Relaxed structures from a DFT study of Sc on Si's site at the Si core of the 30° Shockley partial in SiC (F-43m)

They can include metastable forms and reference structures, such as a clean host or a free molecule. Learned potentials proposed many of the starting structures, and made any amorphous part.

The defect in the dipole's cell (C288ScSi287, charge -1), relaxed in r2SCAN:
576
Lattice="16.4965 -15.1155 0.7512 15.6266 15.1155 -0.6638 0 0 12.3218" pbc="T T T"
C 9.608 7.23 -0.271
Si 20.342 5.344 -0.168
C 20.321 7.226 -0.173
Si 11.404 7.856 -0.187
Si 22.091 7.86 -0.231
C 11.423 9.749 -0.166
C 16.851 2.197 -0.053
Si 13.273 2.825 -0.09
Si 18.619 2.828 -0.079
C 13.223 4.71 -0.14
C 18.571 4.714 -0.123
Si 15.004 5.337 -0.12
C 14.987 7.223 -0.131
Si 16.768 7.849 -0.128
C 16.772 9.736 -0.104
Si 13.218 10.372 -0.108
Si 18.549 10.361 -0.124
C 18.572 12.247 -0.073
Si 11.667 0.3 0.042
Si 16.935 0.31 0.031
C 13.269 12.262 -0.04
Si 15.069 12.898 -0.02
C 9.974 -0.362 0.115
Si 9.987 -2.252 0.228
Si 20.637 -2.183 0.185
C 22.519 -5.334 0.32
C 24.326 -2.753 0.34
Si 8.251 -4.816 0.364
Si 24.316 -4.67 0.39
C 8.273 -2.994 0.359
C 6.461 -5.39 0.451
Si 4.708 -2.233 0.546
Si 26.18 -2.152 0.642
C 4.74 -0.337 0.657
Si 3.054 0.319 0.741
C 31.699 -0.322 0.84
C 26.476 -0.33 0.917
Si 29.944 0.315 0.878
C 3.241 2.211 0.911
Si 5.06 2.821 0.973
Si 26.51 2.893 1.122
C 5.099 4.713 1.057
C 26.558 4.775 1.163
Si 6.904 5.321 1.19
Si 8.707 7.875 1.242
C 7.37 -0.502 1.258
C 8.786 2.146 1.317
C 24.753 2.423 1.275
C 10.525 4.702 1.33
Si 22.993 5.389 1.28
C 22.981 7.26 1.293
Si 10.566 2.81 1.385
Si 21.268 2.842 1.4
C 15.903 4.71 1.428
C 21.232 4.729 1.365
Si 12.314 5.334 1.383
Si 17.679 5.337 1.417
C 12.305 7.225 1.366
C 17.657 7.222 1.407
Si 19.433 7.848 1.378
Si 14.093 7.851 1.405
C 14.107 9.741 1.431
C 19.431 9.731 1.398
Si 15.893 10.368 1.446
C 14.179 2.194 1.474
C 19.508 2.204 1.467
Si 15.952 2.824 1.475
C 15.938 12.259 1.507
Si 17.723 12.894 1.494
C 12.522 -0.325 1.62
C 17.834 -0.32 1.583
C 23.021 -0.344 1.565
Si 9.002 0.269 1.571
Si 14.278 0.309 1.583
Si 19.593 0.317 1.551
C 14.41 -12.904 1.686
Si 16.189 -12.273 1.667
C 16.233 -10.383 1.728
Si 18.017 -9.756 1.74
Si 16.217 -4.719 1.738
C 16.167 -2.835 1.689
Si 12.607 -2.21 1.706
Si 17.938 -2.204 1.684
Si 12.692 -9.734 1.773
C 12.693 -7.852 1.794
C 18.029 -7.867 1.764
Si 14.464 -7.23 1.763
Si 19.816 -7.241 1.8
C 19.803 -5.355 1.782
C 14.444 -5.346 1.752
Si 10.886 -4.735 1.814
Si 21.59 -4.72 1.831
C 10.853 -2.853 1.78
C 21.541 -2.845 1.771
Si 7.359 -2.303 1.839
Si 23.316 -2.157 1.789
C 23.415 -7.887 1.92
Si 9.134 -7.249 1.893
C 9.123 -5.378 1.907
C 25.217 -5.332 1.967
Si 5.575 -4.763 2.006
C 5.59 -2.891 2.035
Si 27.021 -4.724 2.116
Si 5.801 0.274 2.113
Sc 24.869 0.474 2.068
C 27.062 -2.838 2.199
Si 28.883 -2.226 2.263
C 2.199 -0.326 2.274
Si 0.453 0.315 2.323
C 29.081 -0.335 2.429
Si 27.378 0.316 2.467
C 5.991 2.154 2.504
C 27.387 2.217 2.634
Si 25.657 5.382 2.722
Si 7.818 2.746 2.78
Si 23.861 2.971 2.801
C 7.814 4.664 2.767
C 23.864 4.82 2.823
Si 9.607 5.322 2.842
C 9.608 7.228 2.81
Si 22.093 7.869 2.849
C 22.14 2.224 2.944
C 13.22 4.706 2.94
Si 20.343 5.347 2.913
C 14.988 7.223 2.949
C 20.322 7.23 2.908
Si 11.404 7.854 2.893
C 11.422 9.748 2.914
Si 22.172 0.317 3.048
C 11.483 2.184 2.968
C 16.852 2.196 3.028
Si 13.267 2.819 2.993
Si 18.618 2.828 3.002
C 18.572 4.715 2.958
Si 15.003 5.335 2.961
Si 16.77 7.85 2.952
C 16.779 9.739 2.975
Si 13.218 10.368 2.974
Si 18.559 10.366 2.956
C 13.267 12.258 3.044
C 18.603 12.258 3.005
C 15.185 -0.322 3.129
C 20.437 -0.314 3.133
Si 11.584 0.302 3.134
Si 16.939 0.309 3.111
Si 15.063 12.895 3.062
C 17.065 -12.904 3.197
Si 13.533 -12.265 3.243
Si 18.859 -12.275 3.21
C 13.507 -2.841 3.245
Si 15.268 -2.207 3.217
C 9.79 -0.343 3.216
C 13.568 -10.376 3.299
C 18.906 -10.385 3.282
Si 15.346 -9.751 3.277
Si 20.702 -9.764 3.338
C 15.352 -7.863 3.3
Si 11.799 -7.237 3.346
Si 17.132 -7.237 3.301
C 11.783 -5.358 3.34
C 17.114 -5.351 3.288
Si 13.549 -4.725 3.293
Si 18.895 -4.724 3.304
C 18.84 -2.839 3.251
Si 9.943 -2.22 3.313
Si 20.614 -2.199 3.266
C 10.029 -7.865 3.407
C 20.719 -7.869 3.355
Si 22.514 -7.241 3.433
C 22.515 -5.338 3.402
C 24.311 -2.764 3.417
C 6.454 -5.371 3.532
Si 8.216 -4.736 3.451
Si 24.31 -4.681 3.468
C 8.179 -2.817 3.451
Si 4.77 -2.243 3.622
Si 26.147 -2.184 3.726
C 4.953 -0.349 3.713
Si 3.153 0.303 3.804
C 31.677 -0.325 3.929
C 26.282 -0.275 3.972
Si 29.936 0.319 3.987
C 3.265 2.198 3.985
Si 5.075 2.811 4.046
C 5.106 4.708 4.13
Si 26.52 2.886 4.204
C 26.542 4.76 4.243
C 24.746 2.332 4.3
Si 6.907 5.319 4.267
Si 8.708 7.875 4.322
C 8.752 2.127 4.417
C 10.518 4.692 4.413
C 21.228 4.731 4.449
Si 22.984 5.403 4.374
C 12.303 7.221 4.446
C 22.977 7.268 4.376
Si 10.553 2.796 4.473
Si 21.262 2.843 4.489
C 15.903 4.709 4.509
Si 12.312 5.329 4.464
Si 17.679 5.337 4.498
C 17.657 7.221 4.489
Si 14.093 7.849 4.486
Si 19.432 7.847 4.46
C 14.108 9.738 4.511
C 19.428 9.728 4.482
Si 15.895 10.367 4.525
C 23.083 -0.312 4.578
Si 14.281 0.308 4.647
C 14.181 2.194 4.553
C 19.502 2.204 4.554
Si 15.953 2.823 4.556
C 15.94 12.257 4.581
Si 17.726 12.895 4.566
Si 16.184 -12.27 4.748
C 12.53 -0.328 4.668
C 17.816 -0.322 4.675
Si 19.563 0.317 4.651
C 14.401 -12.901 4.767
C 16.23 -10.381 4.809
Si 18.015 -9.752 4.821
C 18.029 -7.864 4.845
Si 14.461 -7.235 4.845
C 14.441 -5.35 4.835
Si 16.214 -4.722 4.821
C 10.854 -2.858 4.835
C 16.162 -2.838 4.773
C 21.547 -2.825 4.849
Si 12.607 -2.213 4.774
Si 17.93 -2.206 4.77
Si 8.93 0.262 4.823
Si 12.686 -9.741 4.855
C 12.687 -7.859 4.877
Si 19.817 -7.238 4.881
C 19.806 -5.349 4.863
Si 10.886 -4.739 4.881
Si 21.594 -4.712 4.912
Si 23.328 -2.159 4.873
Si 24.722 0.534 4.86
C 23.416 -7.887 4.999
Si 9.133 -7.25 4.955
C 9.124 -5.382 4.953
C 25.218 -5.331 5.046
Si 5.573 -4.768 5.1
C 5.578 -2.9 5.148
Si 7.337 -2.296 5.101
Si 27.023 -4.722 5.193
C 27.059 -2.824 5.271
Si 28.878 -2.211 5.342
C 2.212 -0.324 5.32
Si 0.461 0.315 5.38
Si 5.724 0.291 5.366
C 29.008 -0.316 5.491
Si 27.25 0.334 5.586
C 5.959 2.179 5.602
C 7.343 -0.489 5.681
C 27.368 2.227 5.72
C 7.809 4.673 5.849
Si 25.654 5.386 5.809
Si 7.799 2.761 5.871
Si 23.887 2.933 5.895
C 23.871 4.799 5.889
Si 9.606 5.324 5.924
C 9.609 7.23 5.89
Si 22.09 7.862 5.934
C 11.5 2.185 6.047
C 22.157 2.218 6.021
C 13.223 4.709 6.021
C 18.57 4.714 6.041
Si 15.005 5.336 6.041
Si 20.34 5.345 5.998
C 14.988 7.222 6.03
C 20.32 7.226 5.99
Si 16.768 7.849 6.033
Si 11.405 7.856 5.971
C 11.423 9.75 5.99
Si 18.55 10.361 6.037
Si 22.21 0.32 6.121
C 16.85 2.196 6.112
Si 13.273 2.824 6.072
Si 18.617 2.829 6.089
C 16.773 9.735 6.056
Si 13.219 10.373 6.052
C 18.572 12.246 6.088
C 13.27 12.264 6.118
Si 15.069 12.899 6.138
C 15.167 -0.321 6.216
C 20.463 -0.31 6.198
Si 11.667 0.3 6.203
Si 16.929 0.309 6.201
C 17.068 -12.904 6.271
Si 13.523 -12.269 6.327
Si 18.863 -12.275 6.284
C 13.496 -2.837 6.327
C 18.845 -2.836 6.332
Si 15.261 -2.206 6.3
Si 20.62 -2.193 6.35
C 9.975 -0.362 6.276
C 13.565 -10.379 6.379
C 18.908 -10.384 6.356
Si 15.344 -9.752 6.358
Si 20.705 -9.766 6.415
C 15.353 -7.863 6.381
C 20.722 -7.869 6.434
Si 11.795 -7.233 6.428
Si 17.133 -7.236 6.382
C 11.774 -5.351 6.421
C 17.116 -5.35 6.369
Si 13.544 -4.722 6.374
Si 18.897 -4.721 6.386
Si 9.988 -2.253 6.389
C 10.021 -7.853 6.487
Si 22.516 -7.24 6.512
C 22.519 -5.333 6.481
Si 8.251 -4.816 6.526
Si 24.316 -4.677 6.55
C 8.273 -2.994 6.52
C 24.324 -2.756 6.495
C 6.461 -5.388 6.614
Si 4.708 -2.233 6.707
Si 26.171 -2.177 6.823
C 4.742 -0.337 6.817
Si 3.056 0.319 6.902
C 31.687 -0.321 6.995
C 26.411 -0.318 7.149
Si 29.927 0.317 7.05
C 3.242 2.211 7.071
Si 5.061 2.822 7.134
C 5.1 4.714 7.218
Si 26.528 2.899 7.299
C 26.551 4.773 7.325
C 7.371 -0.502 7.419
C 24.766 2.39 7.418
Si 6.905 5.321 7.351
Si 8.709 7.876 7.403
Si 24.743 0.534 7.482
C 8.786 2.146 7.479
Si 10.566 2.811 7.546
C 10.526 4.702 7.491
C 21.235 4.728 7.528
Si 12.315 5.335 7.543
Si 22.994 5.39 7.454
C 12.305 7.225 7.525
C 22.98 7.26 7.457
Si 19.433 7.849 7.541
C 23.088 -0.321 7.644
C 14.179 2.195 7.637
C 19.515 2.204 7.634
Si 15.952 2.825 7.639
Si 21.277 2.84 7.572
C 15.902 4.71 7.59
Si 17.678 5.338 7.581
C 17.657 7.223 7.569
Si 14.093 7.852 7.566
C 14.107 9.742 7.591
C 19.43 9.731 7.559
Si 15.893 10.369 7.606
Si 9.002 0.27 7.732
Si 14.277 0.309 7.748
Si 19.593 0.318 7.731
C 15.938 12.26 7.665
Si 17.723 12.895 7.654
C 14.402 -12.902 7.843
Si 16.185 -12.273 7.826
C 12.522 -0.325 7.782
C 17.836 -0.318 7.754
C 16.231 -10.382 7.888
Si 18.017 -9.755 7.901
Si 12.691 -9.735 7.937
C 18.031 -7.865 7.925
Si 14.463 -7.231 7.925
C 14.444 -5.347 7.913
C 19.809 -5.348 7.943
Si 16.217 -4.719 7.9
C 10.853 -2.853 7.941
C 16.168 -2.835 7.852
C 21.554 -2.825 7.928
Si 12.607 -2.21 7.868
Si 17.939 -2.203 7.851
Si 23.336 -2.153 7.948
C 12.691 -7.854 7.955
Si 19.819 -7.237 7.961
Si 10.886 -4.736 7.976
Si 21.597 -4.71 7.993
Si 7.359 -2.303 8.001
C 23.416 -7.885 8.081
Si 9.134 -7.249 8.056
C 9.123 -5.379 8.068
C 25.221 -5.33 8.127
Si 5.575 -4.762 8.169
C 5.59 -2.89 8.197
Si 27.028 -4.729 8.276
Si 5.801 0.275 8.273
C 27.075 -2.846 8.355
Si 28.89 -2.212 8.424
C 2.199 -0.325 8.431
Si 0.452 0.316 8.479
C 29.059 -0.321 8.578
Si 27.316 0.316 8.673
C 5.992 2.155 8.664
C 27.389 2.224 8.802
Si 7.818 2.746 8.941
C 7.814 4.665 8.928
Si 25.66 5.383 8.89
Si 23.909 2.933 8.996
C 23.877 4.799 8.976
Si 9.607 5.322 9.003
C 9.609 7.228 8.971
Si 22.093 7.869 9.013
C 11.482 2.184 9.129
C 22.173 2.223 9.107
C 13.219 4.707 9.101
C 18.573 4.715 9.119
Si 15.003 5.336 9.122
Si 20.345 5.346 9.077
C 14.987 7.224 9.11
C 20.323 7.23 9.069
Si 11.405 7.854 9.054
Si 16.769 7.852 9.114
C 11.425 9.744 9.074
C 16.778 9.741 9.136
Si 13.218 10.372 9.134
Si 18.558 10.367 9.117
Si 22.262 0.331 9.215
C 16.856 2.198 9.19
Si 13.266 2.82 9.154
Si 18.623 2.83 9.168
C 13.269 12.261 9.204
C 18.602 12.259 9.166
Si 15.064 12.899 9.221
C 15.188 -0.32 9.293
C 20.501 -0.307 9.285
Si 11.583 0.303 9.296
Si 16.944 0.311 9.279
C 17.065 -12.903 9.355
Si 13.531 -12.266 9.408
Si 18.859 -12.274 9.369
C 18.907 -10.383 9.442
Si 15.347 -9.749 9.439
C 17.12 -5.346 9.449
C 13.509 -2.84 9.407
C 18.854 -2.83 9.413
Si 15.27 -2.205 9.38
Si 20.635 -2.189 9.431
C 9.79 -0.343 9.377
C 13.57 -10.374 9.459
Si 20.703 -9.761 9.499
C 15.355 -7.86 9.461
C 20.722 -7.864 9.516
Si 11.801 -7.236 9.509
Si 17.135 -7.233 9.462
C 11.784 -5.357 9.501
Si 13.55 -4.723 9.454
Si 18.903 -4.716 9.467
Si 9.943 -2.22 9.474
C 10.031 -7.865 9.568
Si 22.517 -7.235 9.593
C 22.522 -5.329 9.561
Si 8.217 -4.736 9.612
Si 24.319 -4.67 9.63
C 8.179 -2.817 9.612
C 24.333 -2.748 9.574
C 6.454 -5.371 9.694
Si 4.769 -2.242 9.783
Si 26.182 -2.179 9.89
C 4.952 -0.348 9.873
Si 3.151 0.304 9.964
C 31.683 -0.323 10.082
Si 29.938 0.32 10.135
Si 24.775 0.535 10.055
C 3.264 2.199 10.145
C 26.428 -0.316 10.196
Si 5.075 2.811 10.207
C 5.106 4.709 10.291
Si 26.541 2.897 10.383
C 26.554 4.772 10.407
Si 6.907 5.321 10.427
C 24.793 2.344 10.515
Si 22.995 5.39 10.532
C 22.98 7.261 10.533
Si 8.708 7.878 10.483
C 8.752 2.127 10.578
Si 10.552 2.797 10.634
C 10.518 4.693 10.574
C 21.234 4.728 10.607
Si 12.311 5.33 10.625
C 12.303 7.221 10.608
C 17.656 7.223 10.649
Si 19.432 7.848 10.621
Si 14.092 7.85 10.647
C 19.428 9.729 10.643
C 14.181 2.195 10.713
C 19.516 2.205 10.711
Si 15.953 2.825 10.716
Si 21.28 2.84 10.652
C 15.903 4.711 10.669
Si 17.678 5.338 10.659
C 14.107 9.74 10.672
Si 15.893 10.369 10.686
C 15.939 12.259 10.742
Si 17.725 12.896 10.727
C 12.53 -0.327 10.829
C 17.842 -0.316 10.833
C 23.212 -0.271 10.779
Si 14.281 0.309 10.808
Si 19.606 0.318 10.811
C 14.408 -12.898 10.926
Si 16.185 -12.268 10.908
C 16.17 -2.833 10.933
Si 12.608 -2.212 10.934
Si 17.942 -2.201 10.93
C 16.234 -10.378 10.969
Si 12.693 -9.735 11.018
Si 18.018 -9.749 10.982
C 12.693 -7.853 11.038
C 18.033 -7.859 11.005
Si 14.465 -7.23 11.007
Si 19.822 -7.232 11.042
C 14.445 -5.345 10.996
C 19.815 -5.341 11.024
Si 10.887 -4.738 11.042
Si 16.219 -4.718 10.982
C 10.854 -2.857 10.996
C 21.576 -2.808 11.009
Si 23.372 -2.128 11.043
Si 8.929 0.262 10.984
Si 9.134 -7.251 11.117
C 9.124 -5.382 11.114
Si 21.606 -4.698 11.073
C 23.417 -7.886 11.159
C 25.219 -5.329 11.208
Si 5.572 -4.768 11.26
C 5.577 -2.9 11.309
Si 7.337 -2.296 11.262
Si 27.026 -4.725 11.355
C 27.07 -2.842 11.431
Si 28.882 -2.202 11.504
C 2.213 -0.324 11.48
Si 0.462 0.315 11.538
Si 5.723 0.292 11.527
C 29.05 -0.31 11.649
Si 27.28 0.331 11.749
C 7.342 -0.489 11.842
C 5.958 2.179 11.763
C 27.394 2.232 11.884
Si 7.798 2.761 12.032
C 7.808 4.673 12.01
C 23.876 4.786 12.044
Si 25.654 5.385 11.969
Si 23.911 2.896 12.076
Si 9.605 5.324 12.084
C 11.499 2.186 12.207
C 22.165 2.227 12.187
Si 22.305 0.343 12.315
C 17.07 -12.904 12.431
Si 18.863 -12.275 12.445
C 15.171 -0.319 12.372
C 20.515 -0.299 12.353
Si 13.531 -12.265 12.489
C 13.574 -10.373 12.541
C 18.909 -10.384 12.517
Si 15.348 -9.748 12.519
C 15.357 -7.86 12.541
Si 17.136 -7.233 12.542
C 17.121 -5.346 12.529
Si 13.545 -4.72 12.535
Si 18.903 -4.716 12.546
C 13.498 -2.835 12.487
C 18.856 -2.83 12.491
Si 15.263 -2.204 12.458
Si 20.705 -9.766 12.575
C 10.023 -7.851 12.648
C 20.722 -7.869 12.595
Si 11.796 -7.232 12.589
C 11.775 -5.35 12.582
Si 22.517 -7.238 12.672
